formula	space group	case	functional	remark	result
amorphous indium gallium zinc oxide with an atomic ratio of In:Ga:Zn = 1:1:2	-	O atom (bonded to 1 In, 1 Ga and 1 Zn; 2.80 Å from the defect) at an O vacancy (charge 0; the missing O was bonded to 1 Ga and 3 Zn; nearest metals Ga at 1.4 Å, Zn at 1.7 Å, Zn at 2.0 Å, Zn at 2.2 Å and In at 2.9 Å)	r2SCAN	not checked against measurements; a learned potential made the glass; with the core hole its sign may differ	initial-state O 1s core-level shift (CLS) from the mean O binding energy in the defect-free film -0.24 eV; ΔE_B(O 1s, initial state) with respect to the same site in the defect-free cell 0.06 eV
gas-phase reaction BiMe2(NH2) → BiMe2 + NH2	-	-	PBE0-D3(BJ)	-	interatomic distance from bismuth to the nitrogen atom of the leaving ligand in the reactant 2.149 Å; total Mayer-Wiberg bond order to the leaving ligand 0.88; relaxed force constant of the breaking bond 208 N/m; Bader charge of the leaving ligand in the reactant -0.49 e; electronic dissociation energy to unrelaxed fragments 252 kJ/mol
hcp-Ti STGB (11-21)[1-100] with Cd solute	-	areal solute density 1/0.74 nm⁻²	r2SCAN	this method missed its lab check	min E_seg vs. substitutional solute in bulk Ti (E_seg < 0: segregation favored) -0.04 eV
H-passivated Si0.75Ge0.25(001)-(2×1) strained to the Si lattice constant (−1.0%)	-	reaction PH3(g) + H* → PH2* + H2(g) (exchange with a surface group; the two bonds swap partners) at a surface Si atom, A = 2.36 nm² per surface cell	transition-state theory on ωB97M-V//r2SCAN+rVV10	not checked against measurements; one random arrangement of the alloy	log10 r (r in s⁻¹ per free site), from the gas phase at 1 Torr and 400 °C -14.2; log10 r (r in s⁻¹ per free site), from the gas phase at 1 Torr and 600 °C -10.2; log10 r (r in s⁻¹ per free site), from the gas phase at 1 Torr and 800 °C -7.7; log10 r (r in s⁻¹ per free site), from the gas phase at 1 Torr and 1000 °C -5.9; log10 of the rate constant in s⁻¹ from the adsorbed state at 400 °C -6.6; log10 of the rate constant in s⁻¹ from the adsorbed state at 600 °C -2.3
low quartz (SiO2)	-	substitutional Pd on the Si site, spin magnetic moments of 0 and 1 μB in charge states -2 and -3, respectively	DD-r2SCAN	a lower electronic state was found; an unsure charge correction; one vibration describes it poorly; a lower state was found; such values missed their lab check	mean number of phonons emitted (Huang–Rhys factor) on relaxing in charge state -2 from the charge -3 geometry 86; 1D effective phonon energy ħΩ, charge -2, -2/-3 CCD 19 meV; mean number of phonons emitted (Huang–Rhys factor) on relaxing in charge state -3 from the charge -2 geometry 91; 1D effective phonon energy ħΩ, charge -3, -2/-3 CCD 18 meV; photoluminescence linewidth at 0 K for recombination of a valence-band hole with the defect in charge state -3 0.54 eV
a-InGaZnO4 (low density, 5.24 g/cc)	-	Zn atom (bonded to 5 O; 2.73 Å from the defect) at interstitial H (charge -1; as H on metal; nearest metals Ga at 1.5 Å, Zn at 2.7 Å, Ga at 2.8 Å, Ga at 3.0 Å and In at 3.0 Å)	r2SCAN	such values missed their lab check; a learned potential made the glass; usually not the lowest form at this charge	C_Q (e²qQ/h) of ⁶⁷Zn -20.7 MHz; asymmetry η_Q of the quadrupole coupling tensor 0.84
amorphous indium gallium zinc oxide with an atomic ratio of In:Ga:Zn = 1:1:4	-	In atom (neighbours O at 2.02, 2.12, 2.14, 2.17 and 2.26 Å; nearest metal Zn at 3.02 Å), quenched sample no. 2, free of defects	LAK ΔSCF on r2SCAN geometries	not checked against measurements; a learned potential made the glass	ΔE_B(In 3d) with respect to the pristine-film In average -0.22 eV
SiO2/4H-SiC(1-100)	-	Si atom (bonded to 4 O at 1.61 to 1.62 Å; 4.6 Å into the amorphous SiO2 from the interface) in a stack	HSE06	one small model of the interface	ground-state intrinsic atomic orbital (IAO) charge on the silicon atom 1.84 e
gas-phase dissociative ionization e⁻ + AuMe(PH3) → AuMe⁺ + PH3 + 2 e⁻	-	-	PBE0-D3(BJ)//ωB97X-D3(BJ)	not checked against measurements	E_th (thermochemical, 0 K) 10.83 eV
amorphous In-Ga-Zn oxide (In:Ga:Zn = 3:1:2)	-	O atom (neighbours Ga at 1.87 Å (which has 4 O), Zn at 1.96 Å (4 O), Zn at 2.04 Å (4 O), In at 2.17 Å (5 O)), defect-free, quenched sample 1	HSE06 ΔSCF on r2SCAN geometries	not checked against measurements; a learned potential made the glass	ΔE_B(O 1s) with respect to the pristine-film O average 0.68 eV
amorphous Al2O3 with 7.2×10¹⁴ OH/cm²	-	reaction [C6H5O]* + MoO2Cl2 → Cl* + [C6H5O]MoO2Cl at a full inhibitor layer of phenol (bound by phenol + OH* → C6H5O* + H2O; 3.6 per nm²), 1.11 nm² supercell, gas pressure 10 Pa	transition-state theory on HSE06-D3(BJ)//r2SCAN+rVV10	not checked against measurements; from a constrained structure, not a true saddle; one patch of a glass that a learned potential made; the products lie above the transition state; the slab has a lower form; with estimated vibrations	log10(r_net / s⁻¹) per site at 250 °C, competing reactions neglected -2.5; log10(r_net / s⁻¹) per site at 400 °C, competing reactions neglected -2.2; log10(r_net / s⁻¹) per site at 550 °C, competing reactions neglected -2.0
Ni2Si	Pnma	0.2 at.% Si-rich	RPBE + dilute-defect thermodynamics	the same calculation in r2SCAN missed its lab check on diffusion in compounds	Q_eff for Ni vacancy-mediated diffusion, ∥ b, 300 °C (E_f + E_m) 0.84 eV; Q_eff for Si vacancy-mediated diffusion, ∥ b, 300 °C (E_f + E_m) 4.26 eV; Arrhenius activation energy of D_b for the Ni antisite-vacancy pair at 300 °C, including defect formation and migration 6.58 eV; Arrhenius activation energy of D_b for the Si antisite-vacancy pair at 300 °C, including defect formation and migration 0.80 eV; effective activation energy for diffusion via Ni interstitials along the b axis at 300 °C (formation + migration) 4.02 eV; effective activation energy for diffusion via Si interstitials along the b axis at 300 °C (formation + migration) 2.97 eV
RhSi	P2_13	unsupported Ø 0.45 nm nanowire with [111] axial orientation, made, modeled as a periodic Rh5Si5 cell of 10 atoms	r2SCAN	partly reconstructed from the ideal cut	N(E_F) 0.370 states/(eV atom)
AlN(10-10) (clean surface)	-	surface Al atom (bonded to 4 N; 0.8 Å below the surface's top heavy atom; one of 6 alike)	PBEsol ΔSCF on r2SCAN+rVV10 geometries	its lab check passed, but had no case like this; its calibration, in a metal, may not carry over	Al 2p3/2 core ionization energy (vacuum-level reference, calibrated using one measured peak) 77.12 eV
PF3 adsorbed on Ru(0001) with an O precoverage of 9.8 nm⁻²	-	in-plane cell area 1.02 nm²	rev-vdW-DF2	-	nearest surface Ru distance from adsorbate P 2.28 Å; longest fluorine-phosphorus bond length in the adsorbate 1.57 Å
V_O near the a-ZrO2/a-Al2O3 interface	-	0.9 Å into the amorphous Al2O3 from interface 1, total charge +1, reaction: H in the O vacancy → the vacancy + H on a nearby anion	r2SCAN + harmonic transition-state theory	one path at one site in one model; only H's modes are counted; no tunnelling; not checked against measurements	KIE (k_H/k_D) of the forward reaction at 125 °C 1.5; KIE (k_H/k_D) of the forward reaction at 400 °C 1.4